Simulation summary

With r²SCAN, we obtain for HfTi14Sn4TcO40 (P-1) a computed band gap of 1.6 eV.
With r²SCAN, we obtain for Sc5AsSe4 (Immm) a shear modulus of 49 GPa and a Young's modulus of 124 GPa.
Calculations on Ba23Sr6ZnO30 (P1) with PBE0 yield a density of 5.78 g/cm³ and an energy above competing phases of 34 meV/atom.
With r²SCAN+U, we obtain for Ac2FeAlO6 (Fm-3m) a largest atomic moment of 3.99 μB, a magnetisation of 0.00 T and a lead of parallel spins over the best other order of -16 meV per magnetic atom.
In the lab, GaTe (monoclinic, C2/m) shows a density of 5.44 g/cm³. Calculations on gallium(II) telluride (GaTe) (P-3m1) with r²SCAN yield a density of 5.11 g/cm³, an energy above competing phases of 8 meV/atom and a cohesive energy of 2.99 eV/atom.
With r²SCAN, we obtain for a neutral Al vacancy in W3AlB3 (Cmcm) a change of the net moment by a vacancy of 0.00 μB.
Calculations on Ca9W2O9 (P4/nmm) with r²SCAN yield a shear modulus of 83 GPa and a Young's modulus of 206 GPa.
With r²SCAN, we obtain for HfTa2Ga4 (I4/mmm) a net moment of 0.0 μB/atom.
With r²SCAN, we obtain for a (111) slab of YCu4Au (F-43m) (another cut) a surface energy of 1.5 J/m2.
Calculations on interstitial H in MgHfN2 (I41/amd) with r²SCAN yield a volume that one added H atom takes up of 2.2 Å³ and a change of the cell's net moment with one H atom added of 0.00 μB.
With r²SCAN, we obtain for a (01-15) slab of Eu2Pd3Ag14 (R-3m) a surface energy of 1.1 J/m2.
With r²SCAN, we obtain for Hf7Au6Al2N5 (Cm) a density of 14.04 g/cm³, an energy above competing phases of 373 meV/atom, a cohesive energy of 5.66 eV/atom and a states at Fermi level of 0.34 per eV per atom.
Calculations on HfGe4O10 (Pbcn) with r²SCAN yield a density of 6.80 g/cm³, an energy above competing phases of 54 meV/atom and a cohesive energy of 5.50 eV/atom.
With r²SCAN, we obtain for Hf3N2Te (P6_3/mmc) a bulk modulus of 190 GPa.
Calculations on Sc2Mg2Ag (I4/mmm) with r²SCAN+rVV10 yield a volume of 22 Å³/atom.
With r²SCAN, we obtain for Cu_i in aluminum chromate (Al2Cr3O12) (R-3) a binding energy of one added Cu atom of -0.16 eV, a volume that one added Cu atom takes up of -0.2 Å³ and a change of the cell's net moment with one Cu atom added of 1 μB.